Computed values

Formula	Functional	Remark	Result
B13C2(0001)/K2SiF6(111) stack	r2SCAN+rVV10	-	closest atomic contact across the interface 2.84 Å; interface dipole Δ 0.36 eV
CdP2(100) grown on La2Zr2O7(110)	r2SCAN+rVV10 with HSE06 band edges	-	valence band discontinuity ΔEv (positive if higher in CdP2) 2.43 eV; conduction band discontinuity ΔEc (positive if higher in CdP2) -1.00 eV
CaZrO3(100)/RuO2(100) stack	r2SCAN+rVV10	an idealized interface; this method failed its lab check	static (relaxed-ion) inverse interfacial capacitance 0.6 m²/F; interface contribution to EOT (relaxed ions) 0.2 Å
AlP(110) covered by Re	r2SCAN with HSE06 band edges	this method failed a lab check: a barrier's change between two contacts on one III–V crystal; this method failed a lab check: a barrier's change between two nitrides or other such compounds on Si or Ge	Schottky barrier Φn 0.52 eV; Schottky barrier Φp 1.73 eV